Simulation summary

r2SCAN+rVV10 run on adsorbate-free W(110), Ru atom (bonded to 7 C, and to 3 W of the surface) of intact adsorbed (2,4-dimethylpentadienyl)(ethylcyclopentadienyl)ruthenium, coverage 0.88 per nm² (remark: partly dissociated, with a bond stretched by over 18%) finished: smallest bond length d(Ru–C) = 2.11 angstrom, longest Ru-C bond distance = 2.41 angstrom, length of the shortest bond from ruthenium to surface tungsten = 2.70 angstrom, max. Ru-W bond length (adsorbate-substrate) = 2.80 angstrom, Δz above the uppermost heavy atom of the adsorbate-free surface = 2.3 angstrom
r2SCAN+rVV10 run on adsorbate-free Rh(111), Ru atom (in C5H5Ru; bonded to 5 C, and to 3 Rh of the surface) of the adsorbed product of the step RuCp2 → Ru(C5H5)* + C5H5*, coverage 1.01 per nm² (remark: the product may have lower forms) finished: smallest bond length d(Ru–C) = 2.23 angstrom, longest Ru-C bond distance = 2.24 angstrom, length of the shortest bond from ruthenium to surface rhodium = 2.44 angstrom, max. Ru-Rh bond length (adsorbate-substrate) = 2.46 angstrom, Δz above the uppermost heavy atom of the adsorbate-free surface = 1.8 angstrom